| Formula | System | Theory | Remark | Result |
|---|---|---|---|---|
| HfI4 adsorbed on hydroxylated monoclinic ZrO2(-111), with 4.5 bridging OH per nm² | coverage 0.75 per nm², intact | r2SCAN+rVV10 | a bond of the surface opens | shortest bond from adsorbate I to surface Zr 3.34 Å; shortest bond from adsorbate Hf to surface O 2.06 Å; shortest hydrogen bond (O-H···I, from the surface's H to the acceptor) 2.38 Å; largest change in Hf-I bond length on adsorption 0.255 Å |
| HI adsorbed on Si-terminated ZrSi2(021) (axes c < a < b) | - | rev-vdW-DF2 | - | shortest bond from adsorbate I to surface Zr 3.07 Å; I-H bond length within the adsorbate 1.69 Å |